First-principles data

According to DFT (PBEsol), the FeCoNi2 (11-20) surface [P-3m1] (6.2-Å-thick slab) has a surface formation energy of 2.8 J m-2.

At the r2SCAN+SOC level, the RbCdGeAs2 (010) surface [P-1] (15.6-Å-thick slab) (remark: doubtful: it includes the strain energy of another functional's geometry) shows a surface formation energy of 0.3 J m-2.

According to r2SCAN meta-GGA, the V_Ti× defect in ZrTiSn [P31m] (calculated in a cell of 27 atoms) has a DOS within ~0.4 eV of EF of 0.838 states/eV per atom.

According to HSE06 hybrid DFT, the Mn_Cu defect (site 1 of 3) in CoCu5Sn6 [R-3] (on 1 of 20 sublattice sites) (remark: doubtful: the cell isn't fully relaxed) has a DOS within ~0.4 eV of EF of 0.308 states/eV per atom, a near-EF spin polarization of -6.23 %, a total magnetization of the cell of 10.6 Bohr magnetons and a highest spin moment of any atom of 4.073 Bohr magnetons.

At the r2SCAN meta-GGA level, the (100) surface of Zr3Ga3Al [C2/m] (9.7 Å film) shows a work function of 3.8 eV.

According to PET-OMAD-S (machine-learned potential), SrYAuSe2S [Pm] has a bulk modulus of 50 GPa.

At the OFR2 level, the Y_Ta defect in Hf2TaS4Se2 [P3m1] (on 1 of 4 sublattice sites) (remark: doubtful: it includes the strain energy of another functional's geometry) shows a substitutional energy of -2.6 eV.

At the DFT (PBEsol) level, the VNi2Ge (010) surface [P21/m] (3.8-Å-thick slab) shows a DOS within ~0.2 eV of EF of 1.014 states/eV per atom.

At the DFT (PBEsol) level, Ba7Ca [Fm-3m] shows a DOS within ~0.4 eV of EF of 1.666 states/eV per atom.

According to r2SCAN+rVV10, the Pd_Cu defect in Cu2CdGeS3Te [Cm] (on 1 of 8 sublattice sites) (remark: doubtful: it includes the strain energy of another functional's geometry) has a substitutional energy of 0.7 eV.

According to rev-vdW-DF2, the V_Rh× defect (next to 7 Al and 1 Ti) in TiRh6Al5 [Cmmm] (36-atom supercell, referenced to the pure elements) (remark: doubtful: it includes the strain energy of another functional's geometry) has an E_form of 1.8 eV.

According to MACE-MPA-0 (machine-learned potential), the V_In× defect (site 2 of 6) in In6PAs4Sb [P3m1] (36-atom supercell, referenced to the pure elements) has an E_form of 2.9 eV.